1. ruthenium in P6₃/mmc, decohesion at a (0001) layer of indium atoms substituting for ruthenium, 3.95 In per nm² or 1 per 4 primitive cells of the plane, neutral cell, cut between atomic planes 2.13 Å apart: r2SCAN+rVV10 on r2SCAN geometries (remark: not checked against measurements; r2SCAN probably overstates the clean faces' magnetism) rigid ΔW_sep per In atom (doped minus pure crystal) -1.93 eV, peak cohesive stress in unrelaxed cleavage, approximated by the stress at r2SCAN's peak-stress opening 34.7 GPa, relative change in peak traction compared with the pure crystal, estimated at the r2SCAN peak opening -17.3 %